Sr₂HfO₄ in Pbam by HSE06+BSE -> refractive index at 589 nm including excitonic effects 2.050
A-type actinium oxide, at a pressure of 8 GPa by HSE06+BSE -> refractive index at 589 nm including excitonic effects 2.216
BeO in F-43m by G0W0+BSE -> refractive index at 589 nm including excitonic effects 1.761; vs experiment: BeO (bromellite, P63mc): refractive index 1.728 (single crystal, birefringent)
SrClBr in R3̄m by HSE06+BSE -> refractive index at 589 nm including excitonic effects 1.913
BaSrHf2O6 in R3 by HSE06+BSE -> refractive index at 589 nm including excitonic effects 2.029
BeS in P4/nmm by HSE06+BSE -> refractive index at 589 nm including excitonic effects 2.350
beryllium acetylide in P4₂/mnm by G0W0+BSE -> refractive index at 589 nm including excitonic effects 2.559
Zn₂HfSiO₆ in R3 by HSE06+BSE -> refractive index at 589 nm including excitonic effects 2.017
ordered Sc₀.₅Al₀.₅N in Cmmm by HSE06+BSE -> refractive index at 589 nm including excitonic effects 2.403
ordered Mg₀.₇₅Zn₀.₂₅O in Cmmm, at a pressure of 8 GPa by HSE06+BSE -> refractive index at 589 nm including excitonic effects 1.887
MgZnGe₂O₆ in C2/c by G0W0+BSE -> refractive index at 589 nm including excitonic effects 1.836
Ra₂LaSbO₆ in R3̄ by HSE06+BSE -> refractive index at 589 nm including excitonic effects 2.127
Ca₃ZnO₄ in Cmmm, under uniaxial strain of -0.8% in the [001] direction by HSE06+BSE -> refractive index at 589 nm including excitonic effects 2.099
Ba₄Hf₃SnO₁₂ in P4/mmm by HSE06+BSE -> refractive index at 589 nm including excitonic effects 2.156
MgLa₂O₄ in Cmce by HSE06+BSE -> refractive index at 589 nm including excitonic effects 2.155
Al2O3 in R3m, +2.4% biaxial strain in the (10-10) plane, other dimensions held by HSE06+BSE -> refractive index at 589 nm including excitonic effects 1.857; vs experiment: unstrained Al2O3 (sapphire, R-3c): refractive index 1.76 (visible)
tetragonal SrHfO3 in I4/mcm, +4.5% biaxial strain in the (100) plane, other dimensions held by HSE06+BSE -> refractive index at 589 nm including excitonic effects 2.150
Sr₂HfSnO₆ in C2/m, in the Sr₂TiSnO₆ lattice by HSE06+BSE -> refractive index at 589 nm including excitonic effects 2.056
BeZnS2 in Pmn21 by HSE06+BSE -> refractive index at 589 nm including excitonic effects 2.544
aluminum antimonate in Cmmm, in the AlAsO₄ lattice by HSE06+BSE -> refractive index at 589 nm including excitonic effects 1.853
strontium zirconate in C2/m by HSE06+BSE -> refractive index at 589 nm including excitonic effects 2.056
SrCaSF2 in P4/mmm, 2 + 2 superlattice by HSE06+BSE -> refractive index at 589 nm including excitonic effects 2.122
SrGeAs2O8 in C2/m, on the lattice of BaGeAs2O8 by G0W0+BSE -> refractive index at 589 nm including excitonic effects 1.761
Ca₂MgSe₃ in P3̄m1 by HSE06+BSE -> refractive index at 589 nm including excitonic effects 2.597